Computed values

compound & space group & case & method & remark & result \\
\hline
Rb2SeCl6 & Fm-3m & - & GW (G₀W₀@PBEsol) & - & computed largest gap near E$_{F}$ 4.049 eV; computed occupied-unoccupied gap 4.049 eV \\
chalcopyrite CuBSe2 & I-42d & - & r²SCAN & - & modulus of rigidity (Hill average) 54.38 GPa; aggregate Young's modulus Y (VRH) 137.6 GPa; elastic constant C$_{11}$ 151.1 GPa; elastic constant C$_{12}$ 69.30 GPa; elastic constant C$_{13}$ 75.08 GPa; elastic constant C$_{33}$ 139.6 GPa \\
RuWO5 & Amm2 & (110) surface, 4.0 Å film & HSE06 & doubtful: the run may have ended in a false, metastable or unconverged electronic or spin state & conduction band minimum below the vacuum level 7.5 eV \\
CdZn2Se3 & P21/m & - & r²SCAN+D3(BJ) & - & volume 23 Å³/atom \\